Computed values

H2 adsorbed on Si-terminated NiSi2(111) precovered with 9.5 Cl per nm², 1.15 nm² cell | rev-vdW-DF2 (remark: the surface itself rearranges) | H–H bond length in the adsorbate: 0.75 Å